1. SiCl2* → SiCl* + Cl* on the Si-terminated NiSi2(111) surface: rev-vdW-DF2 (remark: not checked against measurements) reaction energy E_rxn, non-interacting separate adsorbates -0.21 eV
2. In-Ga-O in the amorphous phase (In:Ga at. ratio 1:1), In atom (bonded to 5 O; 3.98 Å from the defect) at interstitial H (charge +1; as a hydroxyl; nearest metals Ga at 2.4 Å, In at 2.6 Å, In at 2.6 Å, In at 2.9 Å and In at 3.2 Å): LAK on r²SCAN geometries (remark: such values missed their lab check, which had only other elements; a learned potential made the glass) ¹¹⁵In quadrupole coupling C_Q (eQV_zz/h) 261 MHz
3. amorphous phosphosilicate with a 1:8 phosphorus-to-silicon atom ratio (represented by Si32P4O74), reaction P-O + H2 → P-H + H-O of one molecule with one P-O bond, before reaction, molecule next to a 1.59 Å scissile bond chosen as representative, where the attacked phosphorus has 4 O ligands and the leaving oxygen binds 2 P at 133° to the bond: r²SCAN+rVV10 (remark: the glass is a bond-switching model) net charge on the attacked P by Bader partitioning 3.79 e, net atomic charge of the leaving O from Bader analysis -1.57 e, net Bader charge on the reacting molecule's attacking H 0.06 e, transferred-H Bader charge -0.06 e
4. gas-phase dissociation SeH(iPr) → Se(iPr) + H: r²SCAN-D4//ωB97X-D3(BJ) (remark: not checked against measurements) 0 K bond dissociation energy 3.17 eV